Calculated properties

monoclinic ZrO2 (space group P21/c), interstitial Au; HSE06; nearest-neighbor Au-O distance (charge state +3): 1.96 angstrom; nearest-neighbor Au-O distance (charge state +1): 2.04 angstrom; nearest-neighbor Au-O distance (charge state -1): 2.19 angstrom
ZnInGaO4 (IGZO) (space group R3m), substitutional gold impurity at the indium site (AuIn); r2SCAN; nearest-neighbor Au-O distance (charge state -1): 2.21 angstrom; Au off-site displacement, q = -1: 0.05 angstrom
MgO (magnesium monoxide) (space group Fm-3m), substitutional gold impurity at the magnesium site (AuMg); DD-RSH-CAM; nearest-neighbor Au-O distance (charge state 0): 2.18 angstrom; Au off-site displacement, q = 0: 0.00 angstrom; nearest-neighbor Au-O distance (charge state -1): 2.33 angstrom; Au off-site displacement, q = -1: 0.01 angstrom; nearest-neighbor Au-O distance (charge state -2): 2.41 angstrom; Au off-site displacement, q = -2: 0.01 angstrom
anatase (titanium(IV) oxide), gold interstitial (Au_i); DD-RSH-CAM (remark: this charge state isn't settled); nearest-neighbor Au-O distance (charge state +3): 1.96 angstrom; nearest-neighbor Au-O distance (charge state +1): 2.04 angstrom